Simulation summary

Within r²SCAN, SiO2 (space group P6_422, hexagonal) is found to have a ΔEf of -3.0 eV/atom. Experimentally, SiO2 (amorphous) has a formation enthalpy of -903.49 kJ/mol (298.15 K).
GaAl2BN4 (space group Pmm2, orthorhombic) was studied in r²SCAN, where its conduction-band effective mass equals 0.40 m0.